Calculated properties

When DyCu2BS4 in P3_121 is calculated with HSE (remark: 4f levels left out), the calculated VBM–CBM gap is 2.01 eV.
We ran r²SCAN+rVV10 on BaGe2Te5 in R32 and found that its calculated VBM–CBM gap is 0.76 eV.
We ran HSE on ZnGe8S in Imm2 and found that its calculated VBM–CBM gap is 0.81 eV.
We ran HSE on Li6LaAs3 in R-3m and found that its calculated VBM–CBM gap is 0.90 eV.
We ran r²SCAN on GaGe in Cmcm and found that its calculated VBM–CBM gap is 0.00 eV.
We ran HSE on AgGa3Sb2Te2 in P-4m2 and found that its calculated VBM–CBM gap is 0.54 eV.
We ran r²SCAN on YTiNbO6 in Pna2_1 and found that its calculated VBM–CBM gap is 3.57 eV.
We ran G0W0 with spin-orbit coupling on La3CI6 in P-1 and found that its calculated VBM–CBM gap is 1.41 eV.